{"formula": "Si (silicon)", "case": "substitutional Pt adjacent to a Na interstitial, lowest formation energy configuration for each q", "xc": "hybrid DFT (HSE06)", "remark": "the spin is unsure", "lowest of the three principal elastic dipole components, charge +1, Fermi level pinned to the VBM (positive = lattice dilation) [eV]": 3.2, "intermediate principal value of the force dipole tensor (elastic dipole, positive for dilation of the crystal) in the +1 charge state, E_F at the valence band top [eV]": 3.7, "P_1 in the +1 charge state for E_F = E_v (elastic dipole principal values ordered P_1 ≥ P_2 ≥ P_3, positive for dilatation of the crystal) [eV]": 16.3}